DD-PBE0 on HSE06 geometries gives a platinum substitutional in diamond cubic Si (charge +1, spin 1/2, about C3v symmetry, nucleus: Si with 4 Si at 2.35 to 2.36 Å, 3.8 Å from the atom with the most spin, mean of 3 alike) a Voronoi atomic spin population ρ of 0.028 electrons.